DFT results

[PBEsol+SOC] KSmSe2 (R-3m): average DOS within approximately ±0.2 eV of the Fermi level = 2.060 states/eV per atom, max. atomic spin moment m_s = 5.154 μ_B, largest orbital moment magnitude on any atom = 1.989 μ_B
[DFT (r2SCAN)] Rh2CoAl2 (I4/mmm): average DOS within approximately ±0.2 eV of the Fermi level = 0.426 states/eV per atom, spin polarisation of the electronic states near the Fermi level = -35.38 %, max. atomic spin moment m_s = 2.191 μ_B
[WC] HgSiSe (P3m1), under 1 GPa pressure: average DOS within approximately ±0.2 eV of the Fermi level = 0.303 states/eV per atom, Fermi velocity averaged over the Fermi surface = 8.247 10⁵ m/s
[optB88-vdW+U] T′-La2CuO4, (100) in-plane biaxial strain of -0.8%: average DOS within approximately ±0.2 eV of the Fermi level = 0.242 states/eV per atom
[rVV10] TiMoS2Se2 (P3m1), -1.5% uniaxial strain along [11-20]: average DOS within approximately ±0.2 eV of the Fermi level = 0.291 states/eV per atom, E_strained − E_unstrained = 2.041 meV atom⁻¹, σ (uniaxial, tension positive) = -2.075 GPa
[DFT (PBEsol)] ScCuPb (P-62m), (10-10) in-plane biaxial strain of -0.8%: average DOS within approximately ±0.2 eV of the Fermi level = 0.200 states/eV per atom, E_strained − E_unstrained = 1.295 meV atom⁻¹, ⟨σ_∥⟩ (tension positive) = -1.223 GPa
[rev-vdW-DF2] ZnZr (Pm-3m): average DOS within approximately ±0.2 eV of the Fermi level = 0.306 states/eV per atom, Fermi velocity averaged over the Fermi surface = 3.242 10⁵ m/s
[r²SCAN+D3(BJ)] CsCl-type PbS, under 3 GPa pressure: average DOS within approximately ±0.2 eV of the Fermi level = 0.284 states/eV per atom, Fermi velocity averaged over the Fermi surface = 4.746 10⁵ m/s